Compound  System  Functional  Remark  Result
the gas-phase dissociative electron attachment e⁻ + Sb(NH2)2 → Sb(NH2)⁻ + NH2  -  ωB97M-V//ωB97X-D3(BJ)  not checked against measurements  thermochemical threshold energy at 0 K 1.65 eV
β-Si3N4(0001) slab capped with 6.0 NH2/nm² and 6.0 NH/nm²  etch step (*N)2(*NH)SiCl + H2O(g) → (*N)2SiCl(OH)···*NH2 (H2O adding across the Si-N back bond (to *NH)), periodic slab with a lateral area of 1.50 nm²  HSE06-D3(BJ)//r2SCAN+rVV10 with a ωB97M-V cluster correction  not checked against measurements  adsorption energy before reaction (negative if bound) -0.39 eV
the gas-phase dissociative electron attachment e⁻ + MnCl3 → MnCl2⁻ + Cl  -  r2SCAN-D4//ωB97X-D3(BJ)  not checked against measurements  thermochemical threshold energy at 0 K 0.90 eV
gaseous Ir(CO)(OH2)  name: aqua(carbonyl)iridium  ωB97M-V//ωB97X-D3(BJ)  not checked against measurements  adiabatic ionization energy 7.54 eV